| formula | case | method | remark | result |
|---|---|---|---|---|
| low-density a-InGaZnO4 (ρ = 5.24 g/cm³) | O atom (bonded to 1 Ga and 2 Zn at 1.84 to 2.09 Å), defect-free quenched configuration #1 | LAK on r2SCAN geometries | such values missed their lab check; a learned potential made the glass | NQCC C_Q for ¹⁷O 3.60 MHz |
| (101)-oriented alpha-cristobalite SiO2 with 4.9 Q3 Si-OH surface sites per nm² | band of the O-H stretch of OH bonded to Hf (the 2nd highest in wavenumber of 3 such; one mode per cell) at the reacting site before the step Hf-O-H* + SiCl4 → Hf-O-SiCl3* + HCl (earlier: HfCl4 binds at O-H and loses Cl as HCl, then H2O replaces the grafted group's Cl with OH, releasing HCl (three times)), simulation cell of 1.6 nm² | PBEsol | such values missed their lab check in r2SCAN+rVV10 | harmonic frequency ω 3752 cm⁻¹ |